First-principles data

DFT (r2SCAN) run on Ga8As3Sb5 [P3m1] finished: calculated electronic band gap = 0.00 eV
MS0 run on Sr₄TiGeO₈ [Cmmm, no. 65] finished: calculated electronic band gap = 3.58 eV
vdW-DF3-opt2 run on Ru3Ag2Cu2 [I4mm] finished: calculated electronic band gap = 0.00 eV
HSEsol+SOC run on HgZn4S3Se2 [Imm2] finished: calculated electronic band gap = 1.68 eV
HSEsol+SOC run on Sc3C2 [P-3m1] finished: calculated electronic band gap = 0.00 eV
GW (G0W0 from r2SCAN) run on C₃H₂₀Cl₂N₂O₅Pt [P1̄, no. 2] finished: calculated electronic band gap = 4.75 eV
rev-vdW-DF2 run on W2MoS2Se2Te2 [P3m1], +3% biaxial strain in the (0001) plane, other dimensions held finished: calculated electronic band gap = 0.00 eV
WC run on M-type LuTaO₄, (100)-plane biaxial strain: +1% finished: calculated electronic band gap = 3.98 eV